DFT results

cubic diamond (C), Ir$_\text{C}$ center, charge 0, spin 1/2, about C3v symmetry, nucleus: C with 3 C at 1.49 to 1.52 Å and 1 Ir at 1.84 Å, 1.84 Å from the atom with the most spin, mean of 3 alike by r2SCAN on HSE06 geometries (remark: in a test radical the isotropic part was over 25% off the all-electron value) → A$_{iso}$(¹³C) 0.64 MHz, ¹³C anisotropic hyperfine parameter b (A∥ = a + 2b) 3.32 MHz
4H-SiC, Si$_\text{i}$ center, 4H polytype, charge +1, spin 1/2, about C1 symmetry, nucleus: C with 4 Si at 1.82 to 1.89 Å, 3.71 Å from the atom with the most spin by PBEsol on HSE06 geometries (remark: this charge is never the stable one; probably depends on the cell's size; sensitive to the k-mesh) → A$_{iso}$(¹³C) 40.8 MHz, ¹³C anisotropic hyperfine parameter b (A∥ = a + 2b) 0.30 MHz, net spin within the atom's Voronoi cell 0.012 electrons